DFT results

## barium arsenide (Ba3As4) (space group Fdd2, #43)
r2SCAN+rVV10 results
electron effective mass m_e* along the a direction: 0.40 m_0
effective electron mass in the b direction: 0.97 m_0
effective mass of electrons along the crystallographic c axis: 1.5 m_0

## thallium promethium erbium sulfide (Tl4Pm3ErS8) (space group R-3m, #166)
r2SCAN+rVV10 results
electron effective mass in the ab plane: 0.69 m_0
effective mass of electrons along the crystallographic c axis: 7.4 m_0

## potassium thallium calcium oxide (K3Tl2CaO6) (space group C2/m, #12)
r²SCAN results
effective electron mass in the b direction: 0.55 m_0
electron effective mass along a direction 5° from [101]: 2.6 m_0
electron effective mass along [10−1]: 24 m_0

## potassium copper neptunium selenide (K2Cu2NpSe4) (space group C2/m, #12)
r2SCAN+rVV10 results
effective electron mass in the b direction: 2.9 m_0
electron effective mass m_e* at 2° from a: 33 m_0